Q: What does transition-state theory on r2SCAN+rVV10 give for the reaction [C6H5O3P]H* + Hf(NMe2)4 → [C6H5O3P]Hf(NMe2)3* + HNMe2 (Hf(NMe2)4 = tetrakis(dimethylamido)hafnium) at a full inhibitor layer of phenylphosphonic acid (bound by PhPO3H2 + OH* → PC6H5O3* + H* + H2O; 3.3 per nm²) on amorphous HfO₂ film surface with an areal OH density of 6.7/nm² (in-plane cell area 1.19 nm², pressure of the gas 10 Pa) (remark: not checked against measurements; from a constrained structure, not a true saddle; one patch of a glass that a learned potential made; the top may be a constrained point on the way into the layer; with estimated vibrations)?
A: The Arrhenius activation energy E_a with the adsorbed state as initial state, T = 250 °C is 1.17 eV, the log10 of the pre-exponential factor for the reaction from the adsorbed state in s⁻¹ at 250 °C is 9.8, the log10 of the forward rate constant from the adsorbed state (s⁻¹) at 250 °C is -1.4, the log10 of the reverse rate constant in s⁻¹ at 250 °C is 7.9 and the log10 of the reaction probability per surface collision at 250 °C is -11.8.

Task: estimate the transition-state theory on rev-vdW-DF2//r2SCAN+rVV10 result for the reaction Hf(NMe2)4 → C8H23HfN4* + H* (by C-H scission; Hf(NMe2)4 = tetrakis(dimethylamido)hafnium) at a full inhibitor layer of octylphosphonic acid (bound by OctPO3H2 → PC8H18O3* + ½ H2; 5.4 per nm²), less one molecule per cell, on clean (110) surface of tungsten (in-plane cell area 1.48 nm², pressure of the gas 10 Pa) (remark: not checked against measurements; from a constrained structure, not a true saddle; the inhibitors move aside, over an unknown barrier; the reference layer relaxed to a lower form; with estimated vibrations).
Answer: log10 of the forward rate constant from the adsorbed state (s⁻¹) at 250 °C -56.9